Computed values

Calculations on Y11Ga20TiO48 (space group F222) with GGA-PBEsol (remark: the magnetic order is undecided) yield a net magnetic moment of 0.01 μB/atom.

With r²SCAN, we obtain for ordered K0.25Na0.75GaTe2 (space group P2_1, no. 4) a net magnetic moment of 0.00 μB/atom.

With r²SCAN, we obtain for SrLaAlGeO6 (space group P4/nmm) a net magnetic moment of 0.00 μB/atom.

With optB88-vdW, we obtain for B10C10Li14Pt5 (space group R-3m, no. 166) a net magnetic moment of 0.00 μB/atom.

With r2SCAN+D4, we obtain for Bi2CdO4 (space group C2/m, no. 12) a net magnetic moment of 0.00 μB/atom.

With r²SCAN, we obtain for brownmillerite-type Ca2GaMnO5 (space group Ima2, no. 46) (remark: the magnetic order is undecided) a net magnetic moment of 0.44 μB/atom.

Calculations on O3TaV (space group R3c, no. 161) with r²SCAN yield a net magnetic moment of 0.40 μB/atom.

Calculations on AsGaO4 (space group Pna2_1, no. 33) with r²SCAN yield a net magnetic moment of 0.00 μB/atom.

Calculations on B2Cu2O5 (space group C2/m, no. 12) with r2SCAN+U+rVV10 yield a net magnetic moment of 0.00 μB/atom.

Calculations on Al3CoO6 (space group Cm, no. 8) with r²SCAN yield a net magnetic moment of 0.00 μB/atom.

Calculations on Mg11S4Se8Tl (space group P1, no. 1) with HSEsol yield a net magnetic moment of 0.00 μB/atom.

Calculations on K4PtO5 (space group C2) with r²SCAN yield a net magnetic moment of 0.00 μB/atom.

Calculations on Mg3PoSi (space group R-3m, no. 166) with r2SCAN+rVV10 yield a net magnetic moment of 0.00 μB/atom.

Calculations on CaGa2O4 (space group Pna2_1, no. 33) with r²SCAN yield a net magnetic moment of 0.00 μB/atom.

With r²SCAN, we obtain for C3Hf3NZr (space group P6_3mc, no. 186) a net magnetic moment of 0.00 μB/atom.

Calculations on S3Zr (space group P2_1/m, no. 11) with vdW-DF3-opt2 yield a net magnetic moment of 0.00 μB/atom.

With r2SCAN+rVV10, we obtain for Mg2CoAl3O8 (space group R-3m) a net magnetic moment of 0.00 μB/atom.

With r²SCAN, we obtain for Hf5Os12Re12 (space group I-43m, no. 217) a net magnetic moment of 0.00 μB/atom.

Calculations on I2O6Sr (space group Pa-3, no. 205) with r²SCAN yield a net magnetic moment of 0.00 μB/atom.

With r²SCAN, we obtain for Au5Cu17Tl2 (space group I4/mmm, no. 139) a net magnetic moment of 0.00 μB/atom.

Calculations on InO4W (space group P2/c, no. 13) with r2SCAN+U yield a net magnetic moment of 0.00 μB/atom.

Calculations on N8TeTi6Zr2 (space group Cmmm, no. 65) with r²SCAN yield a net magnetic moment of 0.00 μB/atom.

Calculations on WAs2O7 (space group P21) with r2SCAN+U yield a net magnetic moment of 0.00 μB/atom.

Calculations on Mo2TaW2 (space group P4/nmm, no. 129) with r²SCAN yield a net magnetic moment of 0.00 μB/atom.

Calculations on Co2Hf2Na5O24TlV6 (space group C2/c, no. 15) with r2SCAN+U (remark: the magnetic order is undecided) yield a net magnetic moment of 0.15 μB/atom.

Calculations on B3Pd16 (space group C2/c, no. 15) with r²SCAN yield a net magnetic moment of 0.00 μB/atom.

With r²SCAN, we obtain for Al5GaO9 (space group P-3, no. 147) a net magnetic moment of 0.00 μB/atom.

Calculations on AlCl5Cs2CuF (space group P-1, no. 2) with r²SCAN yield a net magnetic moment of 0.00 μB/atom.

Calculations on Bi6O8Te (space group R-3, no. 148) with r²SCAN yield a net magnetic moment of 0.00 μB/atom.

With r2SCAN+rVV10, we obtain for C7Mg2O2Ti7 (space group I4/mmm, no. 139) a net magnetic moment of 0.00 μB/atom.

With r²SCAN, we obtain for Mg4V5O9 (space group P-31m) a net magnetic moment of 0.00 μB/atom.

Calculations on ReSi2Ta5 (space group P-4m2, no. 115) with r²SCAN yield a net magnetic moment of 0.00 μB/atom.